DFT results

Task: estimate the transition-state theory on ωB97M-V//r²SCAN+rVV10 result for the reaction O-H* + SiMe3(NMe2) → O-SiMe3* + HNMe2 (SiMe3(NMe2) = (dimethylamino)trimethylsilane) on β-Si3N4(0001) surface with OH and NH densities of 6.0 and 6.0 nm⁻², respectively (1.50 nm² slab cell, gas phase at 10 Pa) (remark: r2SCAN+rVV10 missed its lab check on sticking probabilities; a higher saddle may lie on the way; the saddle covers only part of the step; the slab has a lower form).
Answer: log10 of the net rate per site in s⁻¹, ignoring competing reactions (150 °C) 0.4, log10 of the net rate per site in s⁻¹, ignoring competing reactions (250 °C) -0.2, log10 of the net rate per site in s⁻¹, ignoring competing reactions (350 °C) -0.7 and log10 of the net rate per site in s⁻¹, ignoring competing reactions (450 °C) -0.9

Task: estimate the r²SCAN + defect scattering theory result for off-center O on the Si site in HfSi2 (hafnium disilicide) (Cmcm) (Si site, Wyckoff 4c, nearest neighbor Si, dNN = 2.39 Å) (remark: not checked against measurements).
Answer: residual resistivity in the dilute limit (averaged over directions) 46.9 μΩ cm per at.%, residual resistivity in the dilute limit (along a) 32.9 μΩ cm per at.%, residual resistivity in the dilute limit (along b) 76.3 μΩ cm per at.% and residual resistivity in the dilute limit (along c) 31.6 μΩ cm per at.%

Q: What does r2SCAN give for Ir_i in a-SiCN:H ([H] = 39 at.%) (EF = (E_VBM + E_CBM)/2) (remark: not checked against measurements; the glass is a bond-switching model)?
A: The most stable charge state is 0.00 e.

Task: estimate the RPBE//rev-vdW-DF2 result for the elementary step O2* → 2O* on Ir(111) in the presence of 3.1 acac* per nm² (1.61 nm² cell, acac: acetylacetonate) (remark: the layer rearranges into a lower form than its reference; an adsorbed state may be short-lived; the layer has a lower arrangement that the search missed; the barrier may be far too high, as the path may not begin at the reactant's lowest pose; counts from the reactant's rearranged layer; the top may be too high, as its layer is in a higher form than the reactant's; the search may have missed a lower arrangement of the layer).
Answer: activation barrier from the adsorbed reactant 0.02 eV

Task: estimate the r²SCAN+rVV10//rev-vdW-DF2 result for the decomposition HCN* → CH* + N* over Si-terminated IrSi(011), indexed with b < a < c (remark: the same calculation in rev-vdW-DF2 missed its lab check; a much lower path may exist).
Answer: activation barrier from the adsorbed reactant 2.47 eV and energy of the transition state relative to the gas-phase reactant 0.90 eV

Q: What does r²SCAN + T-matrix and Boltzmann transport give for a Fe_i center in diamond cubic elemental silicon (1 × 10^20 defects per cm^3, each with charge +1 and 3 unpaired electrons, no phonon scattering by free carriers) (remark: this method missed its lab check on dopants that give free carriers; leaves out scattering by the defect's spin or reorientation; rough, as its electronic state depends on the k-points)?
A: The mean phonon-defect scattering rate from the force-constant change alone (1 THz) is 0.012 ns⁻¹, the mean phonon-defect scattering rate from the force-constant change alone (1.5 THz) is 0.073 ns⁻¹, the mean phonon-defect scattering rate from the force-constant change alone (2 THz) is 0.30 ns⁻¹, the mean phonon-defect scattering rate from the force-constant change alone (3 THz) is 15 ns⁻¹, the mean phonon-defect scattering rate from the force-constant change alone (4 THz) is 70 ns⁻¹ and the mean phonon-defect scattering rate from the force-constant change alone (6 THz) is 43 ns⁻¹.

Task: estimate the RPBE//rev-vdW-DF2 result for Ta(C2H4)Br4 adsorbed on the Al-terminated Al3Ta(110) surface (remark: the same calculation in rev-vdW-DF2 missed its lab check).
Answer: formation energy (against Ta(s), HBr(g), CH4(g) and H2(g)) -1.37 eV

Task: estimate the HSE06 on r²SCAN geometries result for an In atom (bonded to 5 O; 3.31 Å from the defect) at an O vacancy (charge +2; the missing O was bonded to 3 In and 1 Ga; nearest metals Ga at 2.1 Å, In at 2.4 Å, In at 2.6 Å, Ga at 3.2 Å and In at 3.3 Å) in amorphous In-Ga oxide (In:Ga = 2:1) (remark: such values missed their lab check, which had only other elements; a learned potential made the glass).
Answer: quadrupole coupling C_Q of ¹¹⁵In -314 MHz